According to HSE06+D3, InGaAlTe$_3$ in Cm, no. 8 has an E$_{mix}$ (ref. Ga$_2$AlTe$_3$ and In$_2$AlTe$_3$, both C2/m) of 7.861 meV per atom.